Simulation summary

compound & space group & system & functional & result & expt. \\
\hline
MgCl2 & P42/mnm & S substituting for Cl, under -1% of biaxial strain in the (001) plane, 1 in 16 & r²SCAN & calculated maximum bandgap in the neighbourhood of the Fermi energy 3.443 eV; calculated electronic gap between occupied and empty levels 1.762 eV & undoped MgCl2 (R-3m): band gap 9.2 eV \\
cubic boron nitride(110) slab & - & 14.0 Å slab & non-SCC DFTB+LJ (tight binding) & surface formation energy 1.7 J/m^2 & - \\